Computed values

## single Ir adatom on graphene with its in-plane lattice constant expanded by 3% in both directions
PBEsol results
remark: the same calculation in r2SCAN+rVV10 missed its lab check on barriers
E_a for hopping along the fast-diffusion direction: 0.177 eV

## isolated Ni atom on 2×1-reconstructed Si(100) with each dimer atom capped by one H
HSE06//r2SCAN+rVV10 results
remark: the same calculation in r2SCAN+rVV10 missed its lab check on barriers; the adatom is metastable, as it's lower once it enters or rearranges the surface; it may sink or react before it hops; it lies within the top layers, so is no ordinary adatom; the saddle lies beneath the surface
E_a for hopping along the fast-diffusion direction: 0.691 eV

## isolated In adatom on Cu(100)
RPBE results
remark: the same calculation in r2SCAN+rVV10 missed its lab check on barriers
E_a for hopping along the fast-diffusion direction: 0.183 eV
E_a (exchange mechanism, adatom with surface atom): 0.773 eV

## Ti/Mo(110) (single adatom, 3% biaxial tensile strain)
RPBE results
remark: not checked against measurements
E_a for hopping along the fast-diffusion direction: 0.318 eV

## single tin adatom supported on monolayer PtS2 in the 1T phase
HSE06//r2SCAN+rVV10 results
remark: the same calculation in r2SCAN+rVV10 missed its lab check on barriers; the program warned about an electronic state; may depend on the cell and k-mesh; assumes that the spin changes freely along the path
E_a for hopping along the fast-diffusion direction: 0.214 eV

## a single Cu adatom on Al(111) with Ti in a quarter of its top layer
PBEsol results
remark: not checked against measurements; the adatom is metastable, as it's lower once it enters or rearranges the surface; the added element's arrangement is assumed
E_a for hopping along the fast-diffusion direction: 0.196 eV

## isolated Si adatom on Ru(10-10)
PBEsol results
remark: the same calculation in r2SCAN+rVV10 missed its lab check on barriers
E_a for hopping along the fast-diffusion direction: 0.591 eV
adatom migration barrier for hopping in the second most favourable direction: 1.305 eV